Simulation summary

We ran transition-state theory on rev-vdW-DF2//r²SCAN+rVV10 on the reaction Hacac → acac* + H* (by O-H scission, with the H going to the surface's N; Hacac = acetylacetone (enol)) on clean TiN(100) surface (1.16 nm² periodic slab, gas held at 10 Pa) (remark: this method missed its lab check on sticking probabilities; a structure isn't fully relaxed) and found that its k_B T² d ln k/dT for the reaction from the adsorbed state at 250 °C is 0.69 eV, its log10(k/s⁻¹) from the adsorbed state at 250 °C is 7.8, its log k_b (base 10, backward reaction, s⁻¹) at 250 °C is 10.8 and its log10 of the forward rate per site in s⁻¹ at 250 °C, ignoring the reverse reaction is 4.4.
When the reaction Mo(CO)6 → Mo(CO)5* + CO at a full inhibitor layer of trichloro(propyl)silane (bound by Si(nPr)Cl3 + H* → SiC3H7Cl2* + HCl; 2.7 per nm²) on amorphous Al2O3 surface bearing 7.2 OH groups per nm² (1.11 nm² periodic slab, gas held at 10 Pa) is calculated with transition-state theory on r²SCAN+rVV10 (remark: not checked against measurements; a higher saddle may lie on the way; one patch of a glass that a learned potential made; the slab has a lower form; with estimated vibrations), the k_B T² d ln k/dT for the reaction from the adsorbed state at 250 °C is 3.56 eV, the base-10 logarithm of the Arrhenius A factor for reaction from the adsorbed precursor state in s⁻¹ at 250 °C is 12.3, the log10(k/s⁻¹) from the adsorbed state at 250 °C is -22.0, the log k_b (base 10, backward reaction, s⁻¹) at 250 °C is 9.1 and the log10 of the reactive sticking coefficient at 250 °C is -32.6.
When the reaction O-H* + MoOF4 → O-MoOF3* + HF at a full inhibitor layer of (dimethylamino)trimethylsilane (bound by SiMe3(NMe2) + H* → SiC3H9* + C2H7N; 2.8 per nm²), less one molecule per cell, on amorphous SiO2 with 4.1 OH per nm² (1.45 nm² cell, gas at 10 Pa) is calculated with transition-state theory on ωB97M-V//r²SCAN+rVV10 (remark: not checked against measurements; one patch of a glass that a learned potential made; the slab has a lower form; with estimated vibrations), the k_B T² d ln k/dT for the reaction from the adsorbed state at 400 °C is 1.08 eV, the log10(k/s⁻¹) from the adsorbed state at 400 °C is 5.2, the log k_b (base 10, backward reaction, s⁻¹) at 400 °C is 7.7, the E_a,des of the gaseous product at 400 °C (Arrhenius) is 0.61 eV, the common logarithm of k_des in s⁻¹ for the volatile product at 400 °C is 10.6 and the log10 of the reactive sticking coefficient at 400 °C is -6.0.
When the reaction O-H* + Ru(EtCp)2 → O-Ru(EtCp)* + EtCpH (Ru(EtCp)2 = bis(ethylcyclopentadienyl)ruthenium) at a full inhibitor layer of (dimethylamino)trimethylsilane (bound by SiMe3(NMe2) + H* → SiC3H9* + C2H7N; 3.9 per nm²), less one molecule per cell, on amorphous Ta2O5 surface bearing 4.7 OH groups per nm² (1.27 nm² periodic slab, gas held at 10 Pa) is calculated with transition-state theory on ωB97M-V//r²SCAN+rVV10 (remark: not checked against measurements; crowded by its periodic images; one patch of a glass that a learned potential made; the slab has a lower form; with estimated vibrations), the k_B T² d ln k/dT for the reaction from the adsorbed state at 250 °C is 2.68 eV and the log10(k/s⁻¹) from the adsorbed state at 250 °C is -13.8.
When the reaction toluidine → toluidine* (which only swaps a proton with the surface; toluidine = p-toluidine) on amorphous HfO2 surface bearing 6.7 OH groups per nm² (1.19 nm² periodic slab, gas held at 10 Pa) is calculated with transition-state theory on optB88-vdW//r²SCAN+rVV10 (remark: r2SCAN+rVV10 missed its lab check on sticking probabilities; one patch of a glass that a learned potential made; the step only swaps a proton, and leaves the molecule whole), the k_B T² d ln k/dT for the reaction from the adsorbed state at 250 °C is 1.18 eV, the log10(k/s⁻¹) from the adsorbed state at 250 °C is 1.8 and the log10 of the forward rate per site in s⁻¹ at 250 °C, ignoring the reverse reaction is 1.2.
We ran transition-state theory on r²SCAN+rVV10 on the reaction HfCp(NMe2)3 → C11H22HfN3* + H* (by C-H scission; HfCp(NMe2)3 = (cyclopentadienyl)tris(dimethylamido)hafnium) at a full inhibitor layer of 3-hexyne (bound by hexyne → C6H9* + ½ H2; 2.7 per nm²), less one molecule per cell, on pristine Cu(111) (1.48 nm² periodic slab, gas held at 10 Pa) (remark: not checked against measurements; an unconfirmed saddle; the inhibitors move aside, over an unknown barrier; with estimated vibrations) and found that its k_B T² d ln k/dT for the reaction from the adsorbed state at 250 °C is 0.91 eV, its base-10 logarithm of the Arrhenius A factor for reaction from the adsorbed precursor state in s⁻¹ at 250 °C is 12.7, its log10(k/s⁻¹) from the adsorbed state at 250 °C is 4.0, its log k_b (base 10, backward reaction, s⁻¹) at 250 °C is 8.6 and its log10 of the reactive sticking coefficient at 250 °C is -6.6.
We ran transition-state theory on rev-vdW-DF2//r²SCAN+rVV10 on the reaction MoOF4 → MoOF3* + F* on pristine Ru(0001) (1.01 nm² periodic slab, gas held at 10 Pa) (remark: this method missed its lab check on sticking probabilities; a higher saddle may lie on the way; the adsorbed molecule has a nearly broken bond) and found that its k_B T² d ln k/dT for the reaction from the adsorbed state at 250 °C is 0.15 eV, its log10(k/s⁻¹) from the adsorbed state at 250 °C is 11.3 and its log10 of the forward rate per site in s⁻¹ at 250 °C, ignoring the reverse reaction is 4.2.
When the reaction Mo(PhEt)2 → C16H19Mo* + H* (by C-H scission; Mo(PhEt)2 = bis(ethylbenzene)molybdenum) on pristine Pt(111) (1.07 nm² periodic slab, gas held at 10 Pa) is calculated with transition-state theory on optB88-vdW//r²SCAN+rVV10 (remark: r2SCAN+rVV10 missed its lab check on sticking probabilities; crowded by its periodic images; the adsorbed molecule has a nearly broken bond; with estimated vibrations), the k_B T² d ln k/dT for the reaction from the adsorbed state at 250 °C is 1.17 eV and the log10(k/s⁻¹) from the adsorbed state at 250 °C is 4.1.
When the reaction Mo(C6H6)2 → C12H11Mo* + H* (by C-H scission) at a full inhibitor layer of butanethiol (bound by BuSH → C4H9* + S* + ½ H2; 2.7 per nm²) on pristine W(110) (1.48 nm² periodic slab, gas held at 10 Pa) is calculated with transition-state theory on r²SCAN+rVV10 (remark: not checked against measurements; from a constrained structure, not a true saddle; the inhibitors move aside, over an unknown barrier; the top may be a constrained point on the way into the layer; the true top may be higher; with estimated vibrations), the k_B T² d ln k/dT for the reaction from the adsorbed state at 250 °C is 1.89 eV, the base-10 logarithm of the Arrhenius A factor for reaction from the adsorbed precursor state in s⁻¹ at 250 °C is 11.9, the log10(k/s⁻¹) from the adsorbed state at 250 °C is -6.3 and the log k_b (base 10, backward reaction, s⁻¹) at 250 °C is -1.6.
When the reaction N-H* + HfCp2Me2 → N-Hf(C5H5)2Me* + CH4 (HfCp2Me2 = bis(cyclopentadienyl)dimethylhafnium) at a full inhibitor layer of acetic acid (bound by AcOH + NH2* → C2H3O2* + NH3; 4.3 per nm²), less one molecule per cell, on amorphous Si3N4 film surface with NH2 and NH site densities of 4.3 and 4.3 nm⁻², respectively (1.16 nm² periodic slab, gas held at 10 Pa) is calculated with transition-state theory on r²SCAN+rVV10 (remark: not checked against measurements; its edge-sharing tetrahedra may be unusually reactive; one patch of a glass that a learned potential made; the slab has a lower form; with estimated vibrations), the k_B T² d ln k/dT for the reaction from the adsorbed state at 250 °C is 1.55 eV, the base-10 logarithm of the Arrhenius A factor for reaction from the adsorbed precursor state in s⁻¹ at 250 °C is 10.6, the log10(k/s⁻¹) from the adsorbed state at 250 °C is -4.4, the log k_b (base 10, backward reaction, s⁻¹) at 250 °C is -9.8 and the log10 of the reactive sticking coefficient at 250 °C is -14.2.
When the reaction [C4H10O3P]H* + Hf(NMe2)4 → [C4H10O3P]Hf(NMe2)3* + HNMe2 (Hf(NMe2)4 = tetrakis(dimethylamido)hafnium) at a full inhibitor layer of butylphosphonic acid (bound by BuPO3H2 → PC4H10O3* + H*; 3.8 per nm²) on bare C54-TiSi2(001) (1.57 nm² cell, gas at 10 Pa) is calculated with transition-state theory on optB88-vdW//r²SCAN+rVV10 (remark: not checked against measurements; from a constrained structure, not a true saddle; other bonds change too; the slab has a lower form; the top may be a constrained point on the way into the layer; with estimated vibrations), the k_B T² d ln k/dT for the reaction from the adsorbed state at 250 °C is 0.28 eV, the log10(k/s⁻¹) from the adsorbed state at 250 °C is 5.8, the log k_b (base 10, backward reaction, s⁻¹) at 250 °C is 6.4 and the log10 of the reactive sticking coefficient at 250 °C is -3.4.
We ran transition-state theory on r²SCAN+rVV10 on the reaction Si-H* + Ru(chd)(CO)3 → Si-Ru(CO)3(chd·H)* (Ru(chd)(CO)3 = tricarbonyl(1,3-cyclohexadiene)ruthenium) on Si(100)-(2×1):H with one H per dimer atom (1.18 nm² periodic slab, gas held at 10 Pa) (remark: this method missed its lab check on sticking probabilities; the saddle may be that of another motion; with estimated vibrations) and found that its k_B T² d ln k/dT for the reaction from the adsorbed state at 250 °C is 1.24 eV, its base-10 logarithm of the Arrhenius A factor for reaction from the adsorbed precursor state in s⁻¹ at 250 °C is 13.5, its log10(k/s⁻¹) from the adsorbed state at 250 °C is 1.6, its log k_b (base 10, backward reaction, s⁻¹) at 250 °C is 3.1 and its log10 of the forward rate per site in s⁻¹ at 250 °C, ignoring the reverse reaction is -8.4.